Calculated properties

compound, space group, system, method, remark, result
InAlO3, R-3c, -, PBE+D3, -, hole mass (harmonic mean over directions) 1.826 m_e
ZrV2N3, I4/mmm, -, LAK, -, density of states within about 0.2 eV of the Fermi level 0.610 states/eV per atom
Mg4HfSiO8, C2/m, -, revPBE, -, calculated band gap 3.32 eV
beta-Ge3N4, -, initially P63/m, PBEsol, -, volume 12.4 Å³ per atom
InGaAl2N4, Cm, +1% biaxial strain in the (001) plane, PBE, -, mean electron mass 0.18 electron masses
LaMnCo, Imma, -3% biaxial strain in the (001) plane, PBE, -, net moment 1.02 μB per atom
MgCdSn2O4, Pm, -, LDA, -, mean electron mass 0.42 electron masses
Li2PdO2, Immm, -, LDA, -, mean electronic relative permittivity 5.497
Ge2SbGaTe5, P3m1, -, r2SCAN, -, density of states within about 0.2 eV of the Fermi level 0.226 states/eV per atom
Ga8Se7S, P3m1, +1% biaxial strain parallel to (0001), PBE+D3(BJ), -, volume 24.4 Å³ per atom
HfZrN2, P-6m2, -, PBE, -, volume 11.9 Å³ per atom
ZrTi3N4, R-3m, -, GFN1-xTB (tight binding), -, volume 9.4 Å³ per atom
Sr2HfSnO6, I4/m, "+3% (001) biaxial strain, out-of-plane dimension fixed", PET-OMat-S (machine-learned potential), -, "energy relative to the unstrained cell 23.77 meV/atom; mean in-plane stress, positive in tension 8.565 GPa"
Sc2InN3, I4/mmm, +0.75% [110] uniaxial strain, LDA, -, calculated band gap 0.43 eV
Ba2ZrPbO6, P4/mmm, -, RPBE, -, mean electron mass 0.19 electron masses
In2NSb, P3m1, -, LDA, -, volume 23.1 Å³ per atom
PbSnTe2, P4/mmm, +0.75% uniaxial strain along [100], PBEsol, -, lattice constant c 6.370 Å; density 7.444 g/cm³; mean distance to the nearest neighbour 3.185 Å; shortest distance from Sn to its first shell of neighbours 3.185 Å; longest distance from Sn to its first shell of neighbours 3.190 Å; mean transverse strain -0.230 %
K2ZnZrO4, F-43m, at 3 GPa, PBE, -, volume 21.4 Å³ per atom
Eu3Pd4As4, Pmmm, -, PBE+U, -, energy of formation -0.90 eV per atom
Bi2SSe2, -, two-dimensional structure, PBE, -, electron affinity 5.09 eV
CdGa2Bi2, Cmmm, on the lattice of CdAl2Bi2, LDA, -, density of states within about 0.2 eV of the Fermi level 0.497 states/eV per atom
MnPd2, Pnma, -, PBEsol, -, longest distance from Mn to its first shell of neighbours 2.841 Å
Sn2Ge2TeO, P4mm, -, MACE-MPA-0 (machine-learned potential), without LO-TO splitting, top optical phonon 184 cm⁻¹
CdZn2SeTe2, Cm, -2.4% biaxial strain parallel to (010), vdW-DF2, -, calculated smallest direct gap 0.774 eV